Calculated properties

According to MACE-MPA-0 (machine-learned potential), Ti4Ni3Pt3 (Amm2) (1/1 superlattice) has a Debye temperature from elastic constants of 297.1 K.

According to PET-OMAD-S (machine-learned potential), Sc3Hf (P2_1/m) has a Debye temperature from elastic constants of 265.2 K.

According to GGA-PBEsol, ScCoC2 (Amm2) has a Debye temperature from elastic constants of 690.6 K.

According to MACE-MPA-0 (machine-learned potential), CoVSe3 (P2_1/m) has a Debye temperature from elastic constants of 290.1 K.

According to GGA-PBEsol, LaCePt8 (P4/nmm) (2 + 2 superlattice) has a Debye temperature from elastic constants of 164.3 K.

At the PET-OMat-S (machine-learned potential) level, CoNiCuSn (Amm2) (1 + 1 superlattice) shows a Debye temperature from elastic constants of 351.2 K.

According to MACE-MPA-0 (machine-learned potential), Cr3Fe3N2 (P321) (1 + 1 superlattice) has a Debye temperature from elastic constants of 584.0 K.

According to GGA-PBEsol, Sc2AsS (R-3m) has a Debye temperature from elastic constants of 473.9 K.

According to PET-MAD-S 1.6 (machine-learned potential), HfSnPb (Amm2) (1/1 superlattice) has a Debye temperature from elastic constants of 169.7 K.

At the PET-OMAD-S (machine-learned potential) level, LiAuS (Cmcm) shows a Debye temperature from elastic constants of 155.3 K.

At the MACE-MPA-0 (machine-learned potential) level, Mo2B3 (Cmcm) shows a Debye temperature from elastic constants of 768.1 K.

According to PET-MAD-S 1.6 (machine-learned potential), Cd3Hg3S4Se2 (P1) (1/1 superlattice) has a Debye temperature from elastic constants of 164.1 K.

At the BEEF-vdW level, Rb2SrCaP2 (P-4m2) shows a Debye temperature from elastic constants of 190.0 K.

At the MACE-MPA-0 (machine-learned potential) level, ZnHg2TeSe2 (Cmc21) shows a Debye temperature from elastic constants of 158.0 K.

At the PET-OMAD-S (machine-learned potential) level, Nb3V3Ru2 (Amm2) (1/1 superlattice) shows a Debye temperature from elastic constants of 387.6 K.

At the rigid-ion Morse (force field) level, Mg2ZrTiO6 (R3) (1/1 superlattice) shows a Debye temperature from elastic constants of 716.6 K.

According to SevenNet-0 (machine-learned potential), Ti3SnN (Cmcm) has a Debye temperature from elastic constants of 365.8 K.

At the r²SCAN level, AlInB4 (Pmma) (2 + 2 superlattice) shows a Debye temperature from elastic constants of 573.0 K.

At the PET-OMAD-S+D3(BJ) (machine-learned potential) level, CsKAu2Cl8 (C2) (1/1 superlattice) shows a Debye temperature from elastic constants of 122.0 K.

According to GGA-PBEsol, Pd2AlSn (P2_1/c) (2/2 superlattice) has a Debye temperature from elastic constants of 312.5 K.